Simulation summary

According to r²SCAN+rVV10, a gain peak (mostly the O-H stretch of hydrogen-bonded OH bonded to Si) in the infrared difference spectrum (after less before, reacting groups only, field normal to the surface, 20 cm-1 line width) of the step Hf-O-H* + Zr(NMe2)4 → Hf-O-Zr(NMe2)3* + HNMe2 (earlier: HfCl4 binds at O-H and loses Cl as HCl, then H2O replaces the grafted group's Cl with OH, releasing HCl (three times)) on α-cristobalite SiO2(101) with 4.9 single silanols per nm² (1.6 nm² cell) (remark: such values missed their lab check in r2SCAN+rVV10; the product may have lower forms) has a harmonic wavenumber of 2009 cm-1.